Computed values

RbKAl2F8 (Cmmm) by PET-MAD-S 1.6+D3(BJ) (machine-learned potential) -> V/N 13.2 Å3/atom
Cu2NF (P-4m2, no. 115) by PBEsol -> V/N 11.5 Å3/atom
FeMnPtNi (Pmmm) by revPBE (remark: not the ground state) -> magnetization M 1.44 μB/atom
Mo5Cr2 (Fmmm), +1% biaxial strain in the (001) plane by PBEsol -> a-axis lattice constant 3.103 angstrom, cell parameter along the b axis 4.394 angstrom, lattice parameter c 29.59 angstrom, mass per unit volume 9.611 g/cm3, mean NN distance 2.588 angstrom, min. Cr–1NN distance 2.545 angstrom